With PBEsol, we obtain for zinc-blende SiGe in F$\bar{4}$3m, #216 a bulk modulus B$_{0}$ of 81 GPa.
Calculations on Sr$_{2}$CaMgCd$_{2}$Sb$_{2}$As$_{2}$ in Cm, #8 with MACE-MPA-0 (machine-learned potential) yield a bulk modulus B$_{0}$ of 40 GPa.
Calculations on Hf$_{2}$ZrTaW$_{4}$Si$_{4}$ in Aem2, #39 (2 + 2 superlattice) with PET-OMat-S (machine-learned potential) yield a bulk modulus B$_{0}$ of 203 GPa.
With PET-MAD-S 1.6 (machine-learned potential), we obtain for BaGa$_{3}$Ge in I4mm, #107 a bulk modulus B$_{0}$ of 49 GPa.